Calculated properties

Q: What does r2SCAN give for an O atom (bonded to 1 In, 1 Ga and 1 Zn; 3.73 Å from the defect) at interstitial H (charge -1; as H on metal; nearest metals Zn at 1.6 Å, Ga at 2.0 Å, Zn at 2.2 Å, Zn at 2.8 Å and Ga at 2.9 Å) in amorphous InGaZnO4 (cooled at 3 K/ps) (remark: not checked against measurements; a learned potential made the glass; usually not the lowest form at this charge; without the cell's charged background, about 0.2 eV higher per unit of positive charge; with the core hole its sign may differ)?
A: The initial-state chemical shift of the O 1s binding energy from its mean in the defect-free film is -0.31 eV and the initial-state O 1s core-level shift (CLS) from the same atom's binding energy in the pristine structure is 0.04 eV.